Computed values

| Formula | Symmetry | System | Theory | Remark | Result |
|---|---|---|---|---|---|
| LaIr<sub>2</sub>Al<sub>3</sub>(110) slab | Cmcm, No. 63 | slab thickness = 12.3 Å | DFT-PBEsol | - | density of states within about 0.2 eV of the Fermi level 0.554 states/eV per atom |
| Ni3Fe | R-3m | (11-20) surface, 7.4 Å film | HSE12s | doubtful: the run may have ended in a false, metastable or unconverged electronic or spin state | density of states within about 0.2 eV of the Fermi level 0.238 states/eV per atom; spin polarisation near the Fermi level 21.94 %; largest spin moment on one atom 3.474 μB |
| ZrIrPtZn | I-4m2, No. 119 | - | DFT (LDA) | - | density of states within about 0.2 eV of the Fermi level 0.313 states/eV per atom; mean Fermi velocity 7.203 10⁵ m/s |
| Mo<sub>2</sub>VO<sub>6</sub>(001) slab | P4<sub>2</sub>/mnm, No. 136 | slab thickness = 12.5 Å | AM05 | doubtful: the cell's symmetry or starting geometry may have kept it from a lower structure | density of states within about 0.2 eV of the Fermi level 0.528 states/eV per atom; spin polarisation near the Fermi level 35.37 %; largest spin moment on one atom 1.230 μB |
| Be<sub>2</sub>Hf | P6/mmm, No. 191 | - | DFT (r2SCAN) | - | density of states within about 0.2 eV of the Fermi level 0.487 states/eV per atom; mean Fermi velocity 5.563 10⁵ m/s |
| Sc2RuBi | P4/mmm | (110) surface, 9.2 Å film | DFT-PBEsol | doubtful | density of states within about 0.2 eV of the Fermi level 0.784 states/eV per atom |
| Pd<sub>6</sub>InBi<sub>2</sub> | - | (10-10)-oriented slab, ≈13-Å-thick layer, indices in the ordered crystal's lattice basis | SCAN+rVV10 | - | density of states within about 0.2 eV of the Fermi level 0.327 states/eV per atom |
| molybdenum disilicide(001) slab | Pnma, No. 62 | slab thickness = 4.2 Å | HISS | - | density of states within about 0.2 eV of the Fermi level 0.186 states/eV per atom |